Simulation summary

PET-OMAD-S (machine-learned potential) gives ordered Ga<sub>0.75</sub>Al<sub>0.25</sub>P in P3m1, trigonal a ΔE<sub>f</sub> of -0.44 eV atom⁻¹.